Q: What does derived from HSE06 and from an estimate of the branch point (r²SCAN) give for MgB$_2$O$_4$ (magnesium metaborate) (Pbcn)?
A: The shifted branch-point energy relative to the conduction band minimum is -3.039 eV.